PbNb2O6 (C2/c)
functional: r2SCAN meta-GGA
heat of formation: -2.6 eV/atom

ruthenium silicide Ru₄Si₃ (No. 139), spin-orbit: if heavy
functional: r2SCAN meta-GGA
ρ_ph(300 K) along the best-conducting direction (r2SCAN, SOC-corrected where applicable): 16.58 uOhm cm
resistivity anisotropy ρ_max/ρ_min (r2SCAN, with any spin-orbit correction): 4.58
phonon-limited resistivity at 77 K from the Ziman formula (r2SCAN, including any spin-orbit correction): 3.29 uOhm cm
d ln ρ_e-ph/dT at T = 300 K (r2SCAN, SOC-corrected where applicable): 0.369 % per K
τ_Drude (300 K, r2SCAN, SOC-corrected where applicable): 7.3 fs
ω_p (r2SCAN + SOC correction, if any): 5.47 eV

Ag2 Ge1 Si1 Te6 Zn2 (No. 4)
functional: r2SCAN with the gap of HSE06, with independent particles
n_max at 1550 nm: 3.10

Na2TaWO6 (R-3)
functional: DFT (PBEsol)
electron-phonon resistivity at 300 K: 11 uOhm cm

intermetallic PbBi₃ (No. 229)
functional: r2SCAN+rVV10
density: 10.33 g cm⁻³
energy relative to the most stable decomposition products: 56 meV/atom
atomization energy per atom: 2.63 eV/atom
DOS at E_F: 0.48 per eV per atom

intermetallic Ho₅In₃Al (No. 193), wavelength: 633, thickness: 10
functional: DFT (PBEsol)
minimum plasma frequency over polarization directions: 1.53 eV
middle principal plasma frequency normalised by the highest: 0.64
R(633 nm): 59 %
quasi-static Q_LSPR (−ε_1/ε_2) at 633 nm: 0.53
perceptual lightness L*: 77
red–green coordinate a*: 3

gallium aluminum phosphide GaAl₄P₅ (No. 36), temperature: 300, grain: 20
functional: HSE06 hybrid DFT
Tr(κ_L)/3 of the isotope-pure crystal at 300 K from the phonon Boltzmann equation with HSE06: 41.27 W/m·K
relative weight of the four-phonon channel in the scattering of phonons that carry heat, from HSE06-based Boltzmann transport at 300 K: 6.7 %
phonon MFP at 50% of cumulative κ_L at 300 K from the HSE06 Boltzmann transport equation: 234.2 nm

B2 Mg2 O12 Te1 Zr2(1 1 2) surface (No. 5)
functional: r2SCAN meta-GGA
remark: may be polar
surface energy per unit area: 1.4 J m⁻²

Sb2Te (P-3m1), start: PBEsol
functional: G0W0 from PBEsol
PBEsol+G0W0 quasiparticle lifetime of electrons 2 eV above the Fermi level: 9.6 fs
electron inelastic mean free path at 2 eV (G0W0 on top of PBEsol): 10.9 nm
hole lifetime at 2 eV (G0W0 on PBEsol): 6.0 fs
hot-hole inelastic scattering length at 2 eV by G0W0 starting from PBEsol: 6.2 nm
electron inelastic mean free path at 5 eV (G0W0 on top of PBEsol): 2.2 nm

iron gallium germanide Fe₅Ga₁₀Ge (No. 10)
functional: r2SCAN meta-GGA
net magnetic moment μ: 0.0 μB/atom

Ba1 K1 O6 W1 Y1 (No. 131)
functional: r2SCAN+rVV10
heat of formation: -3.1 eV/atom

intermetallic NbOsSn (No. 216)
functional: r2SCAN meta-GGA
heat of formation: -0.1 eV/atom

half-Heusler LuNiBi(3 1 0) surface (No. 216), non-spin-polarized
functional: r2SCAN meta-GGA
remark: may be polar
surface energy per unit area: 1.4 J m⁻²

Ba3Tb4O9 (P21), temperature: 300
functional: r2SCAN meta-GGA
lattice thermal conductivity κ_L in the c direction at 300 K from the phonon BTE with the r2SCAN functional: 1.10 W/m·K

Ru2IrZnSi2 (P-3m1)
functional: r2SCAN meta-GGA
heat of formation: -0.6 eV/atom

intermetallic CaAg₄Au (No. 216)
functional: r2SCAN meta-GGA
middle principal plasma frequency normalised by the highest: 1
α_sol (flat surface): 29 %
visible light transmission (VLT) at 10 nm film thickness: 40 %
quasi-static Q_LSPR (−ε_1/ε_2) at 633 nm: 1.30
R(633 nm): 74 %
polarization-dependent reflectance difference (633 nm): 0 points

lead bismuth selenide Pb₁₂Bi₂Se₁₅ (No. 63)
functional: r2SCAN+rVV10
mean atomic volume: 29 A^3/atom

niobium selenide Nb₂Se (No. 129)
functional: r2SCAN meta-GGA
incompressibility: 64 GPa

B1 C2 Li3 (No. 164)
functional: vdW-DF-cx
heat of formation: -0.1 eV/atom

GaVO4 (P2/c)
functional: HSEsol
computed smallest direct gap: 5.34 eV
density: 3.27 g cm⁻³
energy relative to the most stable decomposition products: 9 meV/atom

As8 Cd4 Ge2 Si1 Sn1 (No. 1)
functional: AMSET (on HSE06's bands)
electron mobility in the photodiode: 6244.9 cm²/(V s)
hole mobility in the photodiode: 516.2 cm²/(V s)

Co9Al7 (Pm-3m)
functional: r2SCAN meta-GGA
density: 6.55 g cm⁻³
energy relative to the most stable decomposition products: 33 meV/atom
atomization energy per atom: 4.67 eV/atom
DOS at E_F: 0.36 per eV per atom

cesium bismuthide (Cs₃Bi) (No. 225), temperature: 300, bands: hse06, carriers: electrons, doping: 19
functional: phonons at Γ and the response to a field (r2SCAN+rVV10)
static relative permittivity supplied to AMSET: 16.2
effective polar optical phonon energy ħω_po: 8 meV

In6Ga2SeS7 (P1)
functional: DD-r2SCANH with spin-orbit coupling
DD-r2SCANH minimum direct gap minus fundamental gap: 0.38 eV

intermetallic Y₂Tc₃Ru(101̄1) surface (No. 194)
functional: r2SCAN meta-GGA
surface energy per unit area: 2.1 J m⁻²

lithium copper zinc germanide Li₈Cu₃ZnGe₄ (No. 215)
functional: r2SCAN+rVV10
heat of formation: -0.3 eV/atom

intermetallic Zr₃Ru₂CuIn₃ (No. 189)
functional: r2SCAN meta-GGA
net magnetic moment μ: 0.0 μB/atom

vanadium pentoxide (V₂O₅) (No. 85)
functional: r2SCAN+rVV10
modulus of rigidity: 38.2 GPa
Young's modulus (Y): 87.2 GPa

Ge1 Sn1 Te2 (No. 11)
functional: r2SCAN meta-GGA
heat of formation: -0.1 eV/atom

Ca3As2F4 (Pmm2)
functional: r2SCAN meta-GGA
heat of formation: -3.1 eV/atom

Al1 Mg1 P3 Si1(1 1 1̄) surface (No. 9)
functional: r2SCAN meta-GGA
remark: may be polar
surface energy per unit area: 1.1 J m⁻²

monoclinic yttrium oxytungstate
functional: HSE06 hybrid DFT
computed E_g: 4.9 eV